DFT results

Task: estimate the DFT (PBE) result for Al substituting for Ge (next to 4 Ge) in ordered Ge0.75Si0.25 in P-4m2 (substituted fraction x = 1/24) (remark: doubtful).
Answer: substitutional energy 0.23 eV

Task: estimate the DFT (PBEsol) result for Cl substituting for C (next to 5 Ta) in Ta3NbC4 in P-6m2 (1 in 16) (remark: doubtful: it includes the strain energy of another functional's geometry).
Answer: substitutional energy 2.91 eV